Calculated properties

Compound, Symmetry, Theory, Result
Tl₄O(CO₃), Pc, r²SCAN, magnetic moment per atom 0.0 μB per atom
Nb₃V₂Mn₇(01-18) surface, R3m, r²SCAN, specific surface energy 2.3 J m-2